WC run on Ru1 Ta1 W4 [P-3m1] finished: mean density of states in a window of roughly ±0.2 eV centred on E_F = 0.795 states/eV per atom
r²SCAN run on SrAg5 [P6/mmm], +3% biaxial strain in the (11-20) plane, other dimensions held finished: mean density of states in a window of roughly ±0.2 eV centred on E_F = 0.386 states/eV per atom, energy difference ΔE with respect to the unstrained lattice = 17.39 meV/atom, mean in-plane normal stress in the tension-positive convention = 3.991 GPa
LDA run on Al1 In3 Se6 [R3], +0.75% biaxial strain in the (0001) plane finished: mean density of states in a window of roughly ±0.2 eV centred on E_F = 0.133 states/eV per atom
rSCAN run on Al1 Nb2 Sb3 [P-4m2] finished: mean density of states in a window of roughly ±0.2 eV centred on E_F = 0.213 states/eV per atom
r²SCAN run on Au3 Nb1 [P4/nmm] finished: mean density of states in a window of roughly ±0.2 eV centred on E_F = 0.698 states/eV per atom
OFR2 run on Nb2 Pd3 [Immm] finished: mean density of states in a window of roughly ±0.2 eV centred on E_F = 0.723 states/eV per atom
PBEsol run on B2 cobalt monoaluminide, +1.2% shear strain between [110] and [001] finished: mean density of states in a window of roughly ±0.2 eV centred on E_F = 0.484 states/eV per atom, average electron speed at the Fermi level = 3.094 10⁵ m/s, energy difference ΔE with respect to the unstrained lattice = 0.779 meV/atom, τ_shear = 1.844 GPa
r²SCAN run on C3 Ge5 [Cm], +2% biaxial strain in the (001) plane finished: mean density of states in a window of roughly ±0.2 eV centred on E_F = 0.069 states/eV per atom, energy difference ΔE with respect to the unstrained lattice = 8.633 meV/atom, mean in-plane normal stress in the tension-positive convention = 4.707 GPa
PBEsol run on Sb3Se2 [R-3m], -3.6% biaxial strain in the (0001) plane, other dimensions held finished: mean density of states in a window of roughly ±0.2 eV centred on E_F = 0.545 states/eV per atom, energy difference ΔE with respect to the unstrained lattice = 25.60 meV/atom, mean in-plane normal stress in the tension-positive convention = -4.553 GPa
LDA run on Au3 Hf2 Mg1 [P4/mmm] finished: mean density of states in a window of roughly ±0.2 eV centred on E_F = 0.779 states/eV per atom
HSE06 run on Mg1 Sc2 Zn1 [P4mm] finished: mean density of states in a window of roughly ±0.2 eV centred on E_F = 0.611 states/eV per atom, average electron speed at the Fermi level = 4.650 10⁵ m/s
r²SCAN run on NbIr [P21/m] finished: mean density of states in a window of roughly ±0.2 eV centred on E_F = 0.623 states/eV per atom, average electron speed at the Fermi level = 5.047 10⁵ m/s, orientationally averaged unscreened plasma frequency = 5.587 eV, ⟨ρλ⟩ (orientational average) = 9.317 10⁻¹⁶ Ω m²